Computed values

TaW (R-3m) was studied in GGA-PBEsol, where its heat of formation equals 0.41 eV atom⁻¹.
Within MACE-MPA-0 (machine-learned potential), HfZrSnSiS8 (Pmmm) is found to have a heat of formation of -0.78 eV atom⁻¹.
PbHfO3 (P4mm) was studied in GGA-PBE, where its heat of formation equals -2.49 eV atom⁻¹.
Within MACE-MPA-0 (machine-learned potential), orthorhombic Al3GaSb2As2 (Amm2, No. 38) is found to have a heat of formation of -0.28 eV atom⁻¹.
rhombohedral Pb3BaS2Se2 (R-3m, No. 166) was studied in GGA-PBEsol, where its heat of formation equals -0.90 eV atom⁻¹.
cubic Mo2RbO6 (Fd-3m, No. 227) was studied in GGA-PBE (remark: doubtful: it includes the strain energy of another functional's geometry), where its heat of formation equals -2.10 eV atom⁻¹.
Within GGA-PBE, cubic BiAuHg2 (F-43m, No. 216) is found to have a heat of formation of 0.16 eV atom⁻¹.
Within r²SCAN, trigonal SnSi5 (P3m1, No. 156) is found to have a heat of formation of 0.11 eV atom⁻¹.